DFT results

r²SCAN+rVV10 run on KAcSn2O6 [P4/mmm] finished: net spin moment = 0.0 μB per atom
DFT-PBE run on W2B (ditungsten boride) [Pnma] finished: net spin moment = 0.0 μB per atom
HSEsol run on Ag2WS4 (silver tungsten sulfide) [I-42m] finished: net spin moment = 0.0 μB per atom
r²SCAN+U run on tetragonal spinel V2CoO4 finished: net spin moment = 0.1 μB per atom; vs lab value: V2CoO4 (spinel, Fd-3m): saturation moment per atom 0.171 μB (4 K)